DFT results

We ran LAK on r²SCAN geometries on an O atom (bonded to 4 In; 3.37 Å from the defect) at interstitial H (charge -1; as a hydroxyl; nearest metals In at 2.6 Å, In at 2.7 Å, In at 2.8 Å, In at 3.5 Å and In at 3.6 Å) in amorphous In2O3 (remark: such values missed their lab check; a learned potential made the glass; the structure isn't a minimum in HSE06; it may ionize in a larger cell; metals trap two of the electrons, and in HSE06 such forms are almost never as stable as charge +1; includes a lasting rearrangement of the glass) and found that its NQCC C_Q for ¹⁷O is 3.04 MHz.